Simulation summary

With SevenNet-0 (machine-learned potential), we obtain for tetragonal ordered HgSn0.5Ge0.5As2 [No. 82] an elastic stiffness c44 of 13.84 GPa, a Hill-averaged Poisson ratio of 0.385, a longitudinal wave velocity of the polycrystalline aggregate of 3.087 km s⁻¹, a v_t (polycrystal) of 1.335 km s⁻¹ and a θ_D from the mean sound velocity of 147.1 K.
Calculations on hexagonal Hf-Au-Zn compound HfAuZn [No. 187] with PET-OMat-S (machine-learned potential) yield an elastic stiffness c44 of 31.71 GPa, a Hill-averaged Poisson ratio of 0.336, a longitudinal wave velocity of the polycrystalline aggregate of 3.665 km s⁻¹, a v_t (polycrystal) of 1.820 km s⁻¹ and a θ_D from the mean sound velocity of 233.0 K.
With PET-OMat-S (machine-learned potential), we obtain for hexagonal Ta-Mo compound Ta4Mo3 [No. 191] an elastic stiffness c44 of 57.63 GPa, a highest Γ-point phonon frequency of the simulation cell of 331.3 cm⁻¹, a Hill-averaged Poisson ratio of 0.346, a longitudinal wave velocity of the polycrystalline aggregate of 4.732 km s⁻¹, a v_t (polycrystal) of 2.296 km s⁻¹ and a θ_D from the mean sound velocity of 295.1 K.
With PET-MAD-S 1.6 (machine-learned potential), we obtain for tetragonal Y-La-Pd-Pt compound Y2La4Pd3Pt3 [No. 139] an elastic stiffness c44 of 10.46 GPa, a Hill-averaged Poisson ratio of 0.409, a longitudinal wave velocity of the polycrystalline aggregate of 3.339 km s⁻¹, a v_t (polycrystal) of 1.311 km s⁻¹ and a θ_D from the mean sound velocity of 155.6 K.
Calculations on cubic lithium niobium osmium germanide LiNbOsGe [No. 216] with N12 yield an elastic stiffness c44 of 134.2 GPa, a Hill-averaged Poisson ratio of 0.293, a longitudinal wave velocity of the polycrystalline aggregate of 5.535 km s⁻¹, a v_t (polycrystal) of 2.994 km s⁻¹ and a θ_D from the mean sound velocity of 413.6 K.
With PET-OMat-S (machine-learned potential), we obtain for hexagonal yttrium copper zinc silicide Y3CuZn3Si2 [No. 189] an elastic stiffness c44 of 77.22 GPa, a Hill-averaged Poisson ratio of 0.217, a longitudinal wave velocity of the polycrystalline aggregate of 5.252 km s⁻¹, a v_t (polycrystal) of 3.157 km s⁻¹ and a θ_D from the mean sound velocity of 390.1 K.
Calculations on cubic Ti-Os-Ir-In compound TiOsIrIn [No. 216] with DFT-r2SCAN yield an elastic stiffness c44 of 129.9 GPa, a Hill-averaged Poisson ratio of 0.293, a longitudinal wave velocity of the polycrystalline aggregate of 5.200 km s⁻¹, a v_t (polycrystal) of 2.816 km s⁻¹ and a θ_D from the mean sound velocity of 373.9 K.
With SG4, we obtain for cubic palladium phosphide Pd2P [No. 225] an elastic stiffness c44 of 45.11 GPa, an orientationally averaged unscreened plasma frequency of 6.603 eV, a directionally averaged resistivity–mean free path product of 7.120 10⁻¹⁶ Ω m², a Hill-averaged Poisson ratio of 0.394, a longitudinal wave velocity of the polycrystalline aggregate of 5.189 km s⁻¹ and a v_t (polycrystal) of 2.171 km s⁻¹.
With PET-OMat-S (machine-learned potential), we obtain for rhombohedral zinc zirconate [No. 148] an elastic stiffness c44 of 20.90 GPa, a Hill-averaged Poisson ratio of 0.404, a longitudinal wave velocity of the polycrystalline aggregate of 5.772 km s⁻¹, a v_t (polycrystal) of 2.319 km s⁻¹ and a θ_D from the mean sound velocity of 341.3 K.
With SevenNet-l3i5 (machine-learned potential), we obtain for tetragonal titanium platinum oxide TiPtO4 [No. 109] an elastic stiffness c44 of 82.24 GPa, a Hill-averaged Poisson ratio of 0.355, a longitudinal wave velocity of the polycrystalline aggregate of 6.483 km s⁻¹, a v_t (polycrystal) of 3.076 km s⁻¹ and a θ_D from the mean sound velocity of 461.2 K.
With MACE-MPA-0 (machine-learned potential), we obtain for hexagonal magnesium iridium rhodium germanide Mg4IrRhGe2 [No. 187] an elastic stiffness c44 of 51.58 GPa, a Hill-averaged Poisson ratio of 0.280, a longitudinal wave velocity of the polycrystalline aggregate of 5.014 km s⁻¹, a v_t (polycrystal) of 2.770 km s⁻¹ and a θ_D from the mean sound velocity of 353.3 K.
With DFT-PBEsol, we obtain for rhombohedral ordered PbSnS1.5Se0.5 [No. 166] an elastic stiffness c44 of 51.39 GPa, a Hill-averaged Poisson ratio of 0.266, a longitudinal wave velocity of the polycrystalline aggregate of 3.892 km s⁻¹, a v_t (polycrystal) of 2.199 km s⁻¹ and a θ_D from the mean sound velocity of 247.9 K.
Calculations on InGa2Al3Sb6 [P3m1] with PET-MAD-S 1.6+D3(BJ) (machine-learned potential) yield an elastic stiffness c44 of 22.26 GPa, a Hill-averaged Poisson ratio of 0.283, an empirical Vickers hardness estimate of 3.830 GPa, a longitudinal wave velocity of the polycrystalline aggregate of 4.110 km s⁻¹, a v_t (polycrystal) of 2.260 km s⁻¹ and a θ_D from the mean sound velocity of 242.2 K.
Calculations on tetragonal gold gallium tin sulfide AuGaSnS4 [No. 82] with PET-OMAD-S (machine-learned potential) yield an elastic stiffness c44 of 24.17 GPa, a Hill-averaged Poisson ratio of 0.288, a longitudinal wave velocity of the polycrystalline aggregate of 3.355 km s⁻¹, a v_t (polycrystal) of 1.831 km s⁻¹ and a θ_D from the mean sound velocity of 214.1 K.
With PET-OMat-S (machine-learned potential), we obtain for tetragonal Rh-Ni compound RhNi3 [No. 139] an elastic stiffness c44 of 126.8 GPa, a Hill-averaged Poisson ratio of 0.302, a longitudinal wave velocity of the polycrystalline aggregate of 5.706 km s⁻¹, a v_t (polycrystal) of 3.038 km s⁻¹ and a θ_D from the mean sound velocity of 444.7 K.
With MACE-MPA-0 (machine-learned potential), we obtain for Y2CoNiB2N2 [P-4m2] an elastic stiffness c44 of 95.84 GPa, a Hill-averaged Poisson ratio of 0.276, a longitudinal wave velocity of the polycrystalline aggregate of 7.026 km s⁻¹, a v_t (polycrystal) of 3.909 km s⁻¹ and a θ_D from the mean sound velocity of 576.8 K.
Calculations on K2Na2STe [P4mm] with PET-OMat-S (machine-learned potential) yield an elastic stiffness c44 of 10.26 GPa, a Hill-averaged Poisson ratio of 0.263, a longitudinal wave velocity of the polycrystalline aggregate of 3.637 km s⁻¹, a v_t (polycrystal) of 2.062 km s⁻¹ and a θ_D from the mean sound velocity of 216.9 K.
With MACE-MPA-0 (machine-learned potential), we obtain for hexagonal Hf4ZnC2P [No. 187] an elastic stiffness c44 of 90.81 GPa, a Hill-averaged Poisson ratio of 0.230, a longitudinal wave velocity of the polycrystalline aggregate of 4.642 km s⁻¹, a v_t (polycrystal) of 2.750 km s⁻¹ and a θ_D from the mean sound velocity of 361.3 K.
With DFT-HSE06, we obtain for AgYScAl [F-43m] an elastic stiffness c44 of 52.16 GPa, a Hill-averaged Poisson ratio of 0.281, a longitudinal wave velocity of the polycrystalline aggregate of 4.980 km s⁻¹, a v_t (polycrystal) of 2.746 km s⁻¹ and a θ_D from the mean sound velocity of 324.2 K.
With PET-OMat-S (machine-learned potential), we obtain for tetragonal Y-Os-Zn compound Y3OsZn2 [No. 123] an elastic stiffness c44 of 41.04 GPa, a Hill-averaged Poisson ratio of 0.282, a longitudinal wave velocity of the polycrystalline aggregate of 4.019 km s⁻¹, a v_t (polycrystal) of 2.216 km s⁻¹ and a θ_D from the mean sound velocity of 262.6 K.
Calculations on Cs2La2SSe3 [P3m1] with PET-MAD-S 1.6 (machine-learned potential) yield an elastic stiffness c44 of 19.40 GPa, a Hill-averaged Poisson ratio of 0.244, a longitudinal wave velocity of the polycrystalline aggregate of 3.568 km s⁻¹, a v_t (polycrystal) of 2.075 km s⁻¹ and a θ_D from the mean sound velocity of 209.4 K.
With PET-MAD-S 1.6 (machine-learned potential), we obtain for BaSrCu [I4mm] an elastic stiffness c44 of 7.71 GPa, a Hill-averaged Poisson ratio of 0.244, a longitudinal wave velocity of the polycrystalline aggregate of 2.861 km s⁻¹, a v_t (polycrystal) of 1.665 km s⁻¹ and a θ_D from the mean sound velocity of 164.2 K.
With MACE-MPA-0 (machine-learned potential), we obtain for tetragonal ordered Mg0.75Cd0.125Zn0.125Te [No. 123] an elastic stiffness c44 of 21.52 GPa, a Hill-averaged Poisson ratio of 0.279, a longitudinal wave velocity of the polycrystalline aggregate of 3.735 km s⁻¹, a v_t (polycrystal) of 2.069 km s⁻¹ and a θ_D from the mean sound velocity of 229.1 K.
Calculations on hexagonal Ta-Ni-Ga compound TaNiGa [No. 187] with MACE-MPA-0 (machine-learned potential) yield an elastic stiffness c44 of 84.45 GPa, a Hill-averaged Poisson ratio of 0.323, a longitudinal wave velocity of the polycrystalline aggregate of 5.012 km s⁻¹, a v_t (polycrystal) of 2.565 km s⁻¹ and a θ_D from the mean sound velocity of 352.4 K.